Task: estimate the r²SCAN result for Ni7Al (No. 225).
Answer: closest Ni–Al contact distance 2.48 Å and NN Ni–Ni separation 2.48 Å

Task: estimate the r²SCAN result for La2Pt3Al4Si (No. 115).
Answer: closest Pt–Al contact distance 2.48 Å, closest Al–Si contact distance 2.56 Å and closest La–Al contact distance 3.29 Å